DFT results

compound; symmetry; system; functional; remark; result
Mg30NiCoO32; P4/mmm; -; r2SCAN+U and HSE06; -; highest polar longitudinal frequency 714 cm-1
Pd₅Se₄; P2₁/c, No. 14; -; DFT (PBEsol); -; phonon-limited resistivity at 300 K 38 μΩ cm
LaVO4; P21/c; electrons; r2SCAN with spin–orbit coupling; The electrons are so heavy that they may hop rather than move in bands, which the calculation assumes; "highest power factor over relaxation time (300 K) 11 ×10¹⁰ W/(m K² s); highest power factor over relaxation time (600 K) 12 ×10¹⁰ W/(m K² s); highest power factor over relaxation time (900 K) 11 ×10¹⁰ W/(m K² s)"
Ag₂GeSSe₂; Cmc2₁, No. 36; -; r2SCAN and r2SCAN+rVV10; -; "largest Pockels coefficient 8.02 pm/V; largest n3r 223 pm/V; largest n3r over the permittivity along the field 16.9 pm/V"